Q: What does PBE give for CdSc2O4 (R3m) (remark: doubtful: it includes the strain energy of another functional's geometry)?
A: The E_f is -2.73 eV atom⁻¹.

Task: estimate the PET-OMat-S (machine-learned potential) result for Ni2AgSn (Fm-3m).
Answer: E_f -0.05 eV atom⁻¹

Q: What does PBEsol give for CuCoOS (Cm)?
A: The E_f is -0.39 eV atom⁻¹.

Task: estimate the PET-OMAD-S (machine-learned potential) result for Au6SnGe (Pmm2).
Answer: E_f -0.02 eV atom⁻¹